First-principles data

We ran SOGGA11 on IrPTe in P213 and found that its effective mass of electrons is 0.53 mₑ.